| Crystal | Space group | System | Theory | Magnetic moment on the Cd atom [μB] |
|---|---|---|---|---|
| nickel (Ni) | Fm-3m, cubic | solute element Cd at the (111)-oriented free surface, unreconstructed vicinal (557), A-type steps, 12.0 Å terraces, Cd substituting for a surface-layer Ni atom at the step foot, one per 7.3 Å of step length | r2SCAN+rVV10 on rescaled PBEsol geometries | 0.0 |